Calculated properties

compound  symmetry  method  average interband ε₂ between 800 and 2500 nm
tetragonal Mg₃WPd₁₂  P4/mmm, no. 123  r²SCAN  55
orthorhombic VNiAs₂  Pnma, no. 62  r²SCAN  33
monoclinic Hf₃Pd₂Ga₄  C2/m, no. 12  r²SCAN  36
monoclinic Sr₃Rh₃P  C2/m, no. 12  r²SCAN  20
monoclinic PdSbSe₄  C2/m, no. 12  r2SCAN+rVV10  15
monoclinic Sc₆Ge₂TeS₃  C2/m, no. 12  r²SCAN  12
monoclinic Y₂Pd₃Au₄  C2/m, no. 12  r²SCAN  30
tetragonal HfRhPdZn  I4̄m2, no. 119  r²SCAN  23
tetragonal La₂AgBi₄  P4̄m2, no. 115  r2SCAN+rVV10  23
Li2PaCoH8  P2/m  r²SCAN  9.1
orthorhombic ordered SrSn₀.₅Ge₀.₅  Amm2, no. 38  r²SCAN  6.5
Pd2CuZn  P4/mmm  r²SCAN  31